First-principles data

Sn3GeO8 in Pmmm was studied in PBEsol (remark: doubtful: it includes the strain energy of another functional's geometry), where its energy relative to the ordered Immm structure equals 18.53 meV per atom.